First-principles data

With r2SCAN+D3(BJ), we obtain for Al2SnSi3O11 (P1, #1) a formation energy of -2.83 eV per atom.
With SOGGA, we obtain for arsenic incorporated on the antimony sublattice in cesium potassium antimonide CsK2Sb (Fm-3m, #225) (sublattice concentration 1/8) a substitution energy of 0.54 eV.
Calculations on the (110) ordered Mg0.5Zn0.5La surface (Fm-3m, #225) (5.4 Å thick layer) with HSE06 yield a work function of 3.14 eV.
Calculations on Ru substituting for Ir in IrSb (P63/mmc) (1 in 24) with r²SCAN yield a substitution energy of 0.22 eV.